DFT results

| Formula | Space group | Case | Theory | Result |
|---|---|---|---|---|
| MgBeZn4S6 | Cm | +2% uniaxial strain along [100], other dimensions held | hybrid DFT (HSE06) | mean distance to the nearest neighbour 2.268 Å; shortest distance from S to its first shell of neighbours 2.128 Å; longest distance from S to its first shell of neighbours 2.456 Å |
| PdPt₅B₂ | No. 71 | on the lattice of PdNi5B2 | DFT (r2SCAN) | mean distance to the nearest neighbour 2.097 Å; mean distance from the Pt site to its first shell of neighbours 2.050 Å |